Within r²SCAN, AgAlGe2O6 [#15] is found to have a m_e* (10° from c*) of 0.37 m_0, a m_e*[010] of 0.44 m_0 and an electron effective mass along a direction 10° from [100] of 0.45 m_0. Within r²SCAN, Li6OCl4 [#167] is found to have an effective mass of conduction electrons within the a–b plane of 0.58 m_0 and an effective electron mass in the c direction of 0.42 m_0. TlRhVCl6 [#149] was studied in r2SCAN+U+rVV10, where its effective mass of conduction electrons within the a–b plane equals 3.4 m_0 and its effective electron mass in the c direction equals 1.4 m_0. Within r2SCAN+U+rVV10, VMoO5 [#85] is found to have an effective mass of conduction electrons within the a–b plane of 1.7 m_0 and an effective electron mass in the c direction of 2.0 m_0. CuP4Se3I [Cmce] was studied in r2SCAN+rVV10, where its effective electron mass in the c direction equals 1.1 m_0, its electron effective mass along the a axis equals 1.2 m_0 and its m_e*[010] equals 4.2 m_0. CdSbP [#5] was studied in r2SCAN+rVV10, where its electron effective mass along a direction 6° from [100] equals 0.11 m_0, its m_e*[010] equals 0.46 m_0 and its m_e* (6° from c*) equals 0.79 m_0. RbCeAuS3 [Cmcm] was studied in r2SCAN+rVV10, where its electron effective mass along the a axis equals 15 m_0. Within r2SCAN+rVV10, InGeF5 [C2/m] is found to have a m_e*[010] of 0.57 m_0, an effective mass of electrons at an angle of 15° to the crystallographic c axis of 0.66 m_0 and an effective mass of conduction electrons along a direction inclined 15° to the reciprocal lattice vector a* of 1.9 m_0. RbZrVF7 [#63] was studied in r2SCAN+U, where its m_e*[010] equals 39 m_0 and its effective electron mass in the c direction equals 43 m_0. Cs5RbF6 [#12] was studied in r²SCAN, where its effective mass of conduction electrons along a direction inclined 13° to the reciprocal lattice vector a* equals 0.43 m_0 and its electron effective mass perpendicular to that direction equals 0.44 m_0. Mn6(PO4)4·H2O [#9] was studied in r2SCAN+U, where its electron effective mass m_e* at 10° to [101] equals 0.49 m_0, its m_e*[010] equals 0.50 m_0 and its electron effective mass m_e* at 18° to [10−1] equals 0.51 m_0. Within r2SCAN+rVV10, C16H13N3O5S [#2] is found to have an electron effective mass along a direction 13° from [100] of 4.1 m_0 and an electron effective mass m* along a direction tilted 18° from the reciprocal axis b* of 9.6 m_0.